First-principles data

Formula & Symmetry & Theory & Mean distance from K to its 11 nearest neighbours [Å] \\
\hline
Rb$_3$K$_5$Pd$_4$S$_4$Se$_4$ & P1 & r2SCAN meta-GGA & 3.487 \\